DFT results

At the r2SCAN level, TiSiP (space group P4/nmm) (+1.5% [110] uniaxial strain, lateral dimensions fixed) shows a mean distance to the nearest neighbour of 2.500 Å, a shortest distance from Si to its first shell of neighbours of 2.395 Å and a longest distance from Si to its first shell of neighbours of 2.700 Å.